Computed values

We ran LAK on a (010)-oriented PdPtTe2Se2 surface in Pc, No. 7 (19.6 Å thick film) and found that its electron work function is 4.48 eV.
We ran SG4 on Al4PAs2Sb in I-42m, No. 121 and found that its formation energy per atom is -0.29 eV atom⁻¹.
When Au substituting for Ag in Sr4Ag in R-3m (1 in 7) is calculated with DFT-PBEsol, the electronic density of states near the Fermi level (within about 0.4 eV) is 0.991 states/eV per atom.
We ran optPBE-vdW on a neutral Pt-on-P antisite in BaPtP2 in P2/m (32-atom cell) and found that its electronic density of states near the Fermi level (within about 0.4 eV) is 0.211 states/eV per atom.
When a neutral vacancy on the antimony sublattice in Fe4CaSb12 in Im-3, No. 204 (34-atom supercell, elemental reference states) is calculated with DFT-r2SCAN, the defect formation energy is 2.10 eV.
We ran DFT-HSE06 on germanium-site silicon (5-fold site) in NiLaGe3 in I4mm, No. 107 (substitution level 1/15) and found that its energy of substitution is -0.02 eV.
When a neutral vacancy on the rhodium sublattice in Rh2MgSrGe2 in P4mm, No. 99 (24-atom supercell, elemental reference states) is calculated with WC (remark: doubtful: it includes the strain energy of another functional's geometry), the defect formation energy is 1.95 eV.
We ran DFT-r2SCAN on a (010)-oriented Hf3Sc2YN6 surface in C2/m, No. 12 (9.6 Å thick film) and found that its electron work function is 2.74 eV.
When a (110)-oriented Co2ZrY surface in P4/mmm, No. 123 (9.0 Å thick film) is calculated with DFT-r2SCAN (remark: doubtful: it includes the strain energy of another functional's geometry), the surface energy per unit area is 2.00 J/m^2.
When AuPt2 in I4/mmm, No. 139 is calculated with BEEF-vdW, the electronic density of states near the Fermi level (within about 0.2 eV) is 1.275 states/eV per atom and the mean magnitude of the group velocity on the Fermi surface is 3.469 10⁵ m/s.
We ran SevenNet-l3i5 (machine-learned potential) on Ni5Cr in P4/mmm, No. 123 and found that its formation energy per atom is 0.00 eV atom⁻¹.
When a neutral vacancy on the rhodium sublattice in AgRhMg3 in Cmcm, No. 63 (30-atom host supercell) is calculated with DFT-PBEsol, the electronic density of states near the Fermi level (within about 0.4 eV) is 0.387 states/eV per atom.
When a (110)-oriented SnTiS4 surface in Imma, No. 74 (5.0 Å thick film) is calculated with revTPSS, the electron affinity is 5.07 eV.
When InAlGa3BP6 in Cm is calculated with DFT-r2SCAN, the atomic volume is 19.6 Å3/atom.
We ran GW (G0W0 from r2SCAN) on AuSbOS in P2_1, No. 4 and found that its calculated largest gap near E_F is 2.195 eV and its calculated E_gap (HOMO-LUMO) is 2.195 eV.
When a neutral boron antisite on the nitrogen site in Rh2SrB2N in I4/mmm, No. 139 (30-atom host supercell) is calculated with DFT-r2SCAN, the average outward breathing displacement of the defect's nearest neighbours is 0.192 Å and the greatest distance moved by any host atom is 0.192 Å.